First-principles data

When the potassium niobium sulfide KNbS2 in P63/mmc is calculated with r²SCAN, the density is 4.04 g/cc, the energy above the convex hull of competing phases is -5 meV/atom and the cohesive energy Ec is 4.69 eV per atom.

When the manganese tungsten oxide Mn3WO6 in R-3 is calculated with r2SCAN+U+rVV10, the density is 6.22 g/cc and the energy above the convex hull of competing phases is 22 meV/atom.

We ran r²SCAN on H1 O3 Rb1 Se1 in P-1 and found that its density is 3.75 g/cc, its energy above the convex hull of competing phases is -19 meV/atom and its cohesive energy Ec is 3.64 eV per atom.

We ran r²SCAN on YFeAl intermetallic in Imma and found that its density is 5.09 g/cc, its energy above the convex hull of competing phases is 50 meV/atom, its cohesive energy Ec is 4.40 eV per atom and its DOS at the Fermi level is 0.55 per eV per atom.

We ran r²SCAN on the molybdenum iron phosphide MoFeP in Pnma and found that its density is 8.48 g/cc, its energy above the convex hull of competing phases is 16 meV/atom, its cohesive energy Ec is 5.02 eV per atom and its DOS at the Fermi level is 0.37 per eV per atom.

We ran r²SCAN on the strontium aluminum sulfide SrAl2S4 in Cccm and found that its density is 2.70 g/cc, its energy above the convex hull of competing phases is 9 meV/atom and its cohesive energy Ec is 4.66 eV per atom.

When B2 C2 Y1 in P4/mbm is calculated with r²SCAN, the density is 4.38 g/cc, the cohesive energy Ec is 6.87 eV per atom and the DOS at the Fermi level is 0.182 per eV per atom.

When Cu2SiSeS2 in Imm2 is calculated with r²SCAN, the density is 4.45 g/cc, the energy above the convex hull of competing phases is 5 meV/atom and the cohesive energy Ec is 3.97 eV per atom.

We ran r²SCAN on Mg2ScSbO6 in R3 and found that its density is 4.68 g/cc, its energy above the convex hull of competing phases is 16 meV/atom and its cohesive energy Ec is 5.44 eV per atom.

We ran r2SCAN+rVV10 on the barium magnesium phosphide Ba2MgP2 in Cmc21 and found that its density is 3.97 g/cc, its energy above the convex hull of competing phases is -14 meV/atom and its cohesive energy Ec is 3.88 eV per atom.

When SrO2 in I4/mmm is calculated with r²SCAN, the density is 4.76 g/cc and the cohesive energy Ec is 4.58 eV per atom. In experiments on it, the density is 4.78 g/cm³ (tetragonal, 298 K).

When the rubidium lithium lead oxide RbLiPbO3 in P21/m is calculated with r2SCAN+rVV10, the density is 6.28 g/cc and the cohesive energy Ec is 3.78 eV per atom.